Task: estimate the HSE result for NiCrO3 (P-1).
Answer: maximum magnitude of the atomic-sphere moment μ(Cr) 1.67 Bohr magnetons and maximum magnitude of the atomic-sphere moment μ(Ni) 1.67 Bohr magnetons

Task: estimate the r2SCAN+rVV10 result for ordered Rb0.5Li0.5TlSe (Pmc21).
Answer: atomic volume 30 Å^3/atom

Q: What does r2SCAN+U give for Na2CdFeCl6 (P1)?
A: The calculated band gap is 3.1 eV.

Q: What does r2SCAN+U give for Rb2Cu(H2P2O7)2·2H2O (P-1)?
A: The absolute value of the nuclear quadrupole coupling constant of copper is 130 MHz and the maximum copper nuclear quadrupole resonance (NQR) frequency is 65.3 MHz.

Task: estimate the r2SCAN+rVV10 result for ordered Sr0.75Ca0.25S (Cmmm).
Answer: electron effective mass for density of states calculations 0.85 m₀, effective density of states in the conduction band at 300 K 2e+19 cm⁻³, energy distance from the lowest conduction band to the next 0.02 eV, mh* 0.91 m₀, effective hole mass for density of states calculations 1.9 m₀ and valence band effective density of states Nv at 300 K 6.5e+19 cm⁻³

Q: What does r²SCAN give for CaLaO2(O2) (Cm)?
A: The electron effective mass m* is 3.00 m₀.

Q: What does r²SCAN give for PbCuScS3 (Cmcm)?
A: The enthalpy of formation is -1.2 eV atom⁻¹.

Q: What does r²SCAN give for CoZr3S6 (R-3)?
A: The total magnetic moment per atom is 0.2 μ_B/atom.